Calculated properties

Mg5Ir2AgIn2 [#127] by r²SCAN → field gradient Vzz (Ag) -4.33 ×10²¹ V/m², field gradient's asymmetry (Ag) 0.00, field gradient Vzz (In) -21.3 ×10²¹ V/m², field gradient's asymmetry (In) 0.28, quadrupole coupling size (In) 398 MHz, highest NQR line (In) 65.9 MHz
Ba4BiAsO [#107] by r2SCAN+rVV10 → field gradient Vzz (Bi) -10.8 ×10²¹ V/m², field gradient's asymmetry (Bi) 0.00, quadrupole coupling size (Bi) 110 MHz, highest NQR line (Bi) 18.3 MHz, field gradient Vzz (As) -3.24 ×10²¹ V/m², field gradient's asymmetry (As) 0.00
CdIn2GeAs4 [#121] by r2SCAN+rVV10 → field gradient Vzz (Cd) 5.09 ×10²¹ V/m², field gradient's asymmetry (Cd) 0.00, field gradient Vzz (In) -0.111 ×10²¹ V/m², field gradient's asymmetry (In) 0.00, quadrupole coupling size (In) 2.06 MHz, highest NQR line (In) 0.344 MHz
NdNi4Si [Cmmm] by r²SCAN → field gradient Vzz (Si) 2.24 ×10²¹ V/m², field gradient's asymmetry (Si) 0.22
Ca2HfO4 [#55] by r²SCAN → field gradient Vzz (Ca) -2.88 ×10²¹ V/m², field gradient's asymmetry (Ca) 0.71, quadrupole coupling size (Ca) 2.84 MHz, highest NQR line (Ca) 0.575 MHz, field gradient Vzz (Hf) 26.4 ×10²¹ V/m², field gradient's asymmetry (Hf) 0.77
AgNb14O36 [#71] by r²SCAN → field gradient Vzz (Ag) 4.52 ×10²¹ V/m², field gradient's asymmetry (Ag) 0.30
CsRbGeSe2S [#12] by r2SCAN+rVV10 → field gradient Vzz (S) 16.5 ×10²¹ V/m², field gradient's asymmetry (S) 0.15, quadrupole coupling size (S) 27.8 MHz, highest NQR line (S) 13.9 MHz
AgZn2F5 [#63] by r²SCAN → field gradient Vzz (Ag) -6.81 ×10²¹ V/m², field gradient's asymmetry (Ag) 0.79, field gradient Vzz (Zn) -1.65 ×10²¹ V/m², field gradient's asymmetry (Zn) 0.17, quadrupole coupling size (Zn) 4.86 MHz, highest NQR line (Zn) 1.45 MHz
Sc2MgZrC [#123] by r²SCAN → field gradient Vzz (Sc) -8.70 ×10²¹ V/m², field gradient's asymmetry (Sc) 0.17, quadrupole coupling size (Sc) 46.3 MHz, highest NQR line (Sc) 9.89 MHz, field gradient Vzz (Mg) 0.10 ×10²¹ V/m², field gradient's asymmetry (Mg) 0.00
Ca6Si6O17(OH)2 [P-1] by r²SCAN → field gradient Vzz (H) 4.39 ×10²¹ V/m², field gradient's asymmetry (H) 0.01, quadrupole coupling size (H) 0.303 MHz, highest NQR line (H) 0.228 MHz
C9H9NO2S [#2] by r2SCAN+rVV10 → field gradient Vzz (N) -7.78 ×10²¹ V/m², field gradient's asymmetry (N) 0.08, quadrupole coupling size (N) 3.85 MHz, highest NQR line (N) 2.96 MHz, field gradient Vzz (S) -1.76 ×10²¹ V/m², field gradient's asymmetry (S) 0.39
Na3ReO4(OH)2 [#11] by r²SCAN → field gradient Vzz (Re) -42.5 ×10²¹ V/m², field gradient's asymmetry (Re) 0.08, quadrupole coupling size (Re) 1993 MHz, highest NQR line (Re) 597 MHz, field gradient Vzz (H) 3.95 ×10²¹ V/m², field gradient's asymmetry (H) 0.03
CaCu3O4 [Cmmm] by r2SCAN+U → field gradient Vzz (Ca) -0.82 ×10²¹ V/m², field gradient's asymmetry (Ca) 0.07, quadrupole coupling size (Ca) 0.809 MHz, highest NQR line (Ca) 0.173 MHz, field gradient Vzz (O) 7.59 ×10²¹ V/m², field gradient's asymmetry (O) 0.90
Rb2NpZrO6 [#225] by r2SCAN+U → field gradient Vzz (Rb) 0.00 ×10²¹ V/m², field gradient Vzz (Np) 0.00 ×10²¹ V/m², field gradient Vzz (Zr) -0.007 ×10²¹ V/m², field gradient's asymmetry (Zr) 0.00, quadrupole coupling size (Zr) 0.030 MHz, highest NQR line (Zr) 0.009 MHz
BaIn2ThBr8 [#47] by r2SCAN+rVV10 → field gradient Vzz (Ba) 4.51 ×10²¹ V/m², field gradient's asymmetry (Ba) 0.96, quadrupole coupling size (Ba) 25.7 MHz, highest NQR line (Ba) 14.7 MHz, field gradient Vzz (In) 2.49 ×10²¹ V/m², field gradient's asymmetry (In) 0.35
CaTiPt2 [P4/mmm] by r²SCAN → field gradient Vzz (Ca) -3.62 ×10²¹ V/m², field gradient's asymmetry (Ca) 0.00, quadrupole coupling size (Ca) 3.57 MHz, highest NQR line (Ca) 0.765 MHz, field gradient Vzz (Ti) 1.87 ×10²¹ V/m², field gradient's asymmetry (Ti) 0.00
CaCr(PO4)2 [#12] by r2SCAN+U → field gradient Vzz (Ca) -3.86 ×10²¹ V/m², field gradient's asymmetry (Ca) 0.74, quadrupole coupling size (Ca) 3.81 MHz, highest NQR line (Ca) 0.768 MHz, field gradient Vzz (Cr) 7.23 ×10²¹ V/m², field gradient's asymmetry (Cr) 0.49
Mg5Pd [#123] by r²SCAN → field gradient Vzz (Pd) 2.11 ×10²¹ V/m², field gradient's asymmetry (Pd) 0.00, quadrupole coupling size (Pd) 33.7 MHz, highest NQR line (Pd) 10.1 MHz
BaHg(SeO4)2 [R-3] by r²SCAN → field gradient Vzz (Ba) -1.44 ×10²¹ V/m², field gradient's asymmetry (Ba) 0.00, quadrupole coupling size (Ba) 8.23 MHz, highest NQR line (Ba) 4.12 MHz, field gradient Vzz (Se) -0.78 ×10²¹ V/m², field gradient's asymmetry (Se) 0.00
ordered CuTe0.75S0.25 [#31] by r²SCAN → field gradient Vzz (S) -1.34 ×10²¹ V/m², field gradient's asymmetry (S) 0.43, quadrupole coupling size (S) 2.24 MHz, highest NQR line (S) 1.15 MHz
Cs2KTlCl6 [#225] by r2SCAN+rVV10 → field gradient Vzz (Cs) 0.00 ×10²¹ V/m², field gradient Vzz (K) 0.00 ×10²¹ V/m², field gradient Vzz (Tl) 0.00 ×10²¹ V/m², field gradient Vzz (Cl) 12.0 ×10²¹ V/m², field gradient's asymmetry (Cl) 0.00, quadrupole coupling size (Cl) 23.7 MHz
CrPaO5 [#5] by r²SCAN → field gradient Vzz (Cr) 1.92 ×10²¹ V/m², field gradient's asymmetry (Cr) 0.85, quadrupole coupling size (Cr) 6.97 MHz, highest NQR line (Cr) 3.88 MHz
V12MnSn3 [Pmmm] by r²SCAN → field gradient Vzz (Mn) -1.53 ×10²¹ V/m², field gradient's asymmetry (Mn) 0.21, quadrupole coupling size (Mn) 12.2 MHz, highest NQR line (Mn) 3.64 MHz
Fe2Pt [#227] by r²SCAN → field gradient Vzz (Fe) -8.55 ×10²¹ V/m², field gradient's asymmetry (Fe) 0.00, field gradient Vzz (Pt) 0.00 ×10²¹ V/m²